[DLPNO-CCSD(T)/CBS//B3LYP-D4 plus ωB97M-V/SMD solvation] aqueous oxidation of the Si-Sb bond of SiH2(OH)-SbH2 (a cluster model of antimony-doped silicon) by H2O2, with 3 extra water molecules treated explicitly, 1 mol L⁻¹ etchant, oxidation via a multistep mechanism (remark: this method missed its lab check; in ωB97M-V/SMD it lies below a neighboring minimum, so is no barrier from that side): ΔG at 25 °C from the separated reactants to the first transition state (Si–O bond formation with hydrogen transfer) = 84.2 kJ/mol
[PBEsol at r²SCAN's lattice] 4H-silicon carbide, Ti replacing Si complexed with H at an interstitial site, 4H polytype, charge -1, Cs symmetry, local vibrational mode: the highest of 3, mainly a stretch of Ti-H: harmonic vibrational frequency = 1668 1/cm